{"formula": "Au5Zn4", "sg": "P63/mcm", "xc": "DFT-r2SCAN", "nearest neighbours (Au–Zn) [Å]": 2.61, "nearest neighbours (Au–Au) [Å]": 2.76}
{"formula": "Au2 Rh1 Zn1", "sg": "P4/mmm", "xc": "DFT-r2SCAN", "bulk modulus [GPa]": 173}
{"formula": "Pt3 Sc2 Zn2", "sg": "C2/m", "xc": "DFT-r2SCAN", "width of hyperbolic range [eV]": 0.00, "mean interband ε2 from 800 to 2500 nm": 31}
{"formula": "Ca2Pt2Al3", "sg": "C2/m", "xc": "DFT-r2SCAN", "mean Bader charge (Ca) [e]": 1.38, "mean Bader charge (Pt) [e]": -3.39, "mean Bader charge (Al) [e]": 1.34}